DFT results

compound & symmetry & case & functional & remark & pair binding energy (positive when binding is favorable) [eV] \\
\hline
copper (Cu) & No. 225 & W_Cu-O_i pair, 108-site supercell, pair separation 1.89 Å, 3 common host neighbors, O coordinated by 3 Cu & PBEsol on rescaled r2SCAN geometries & not checked against measurements & 0.481 \\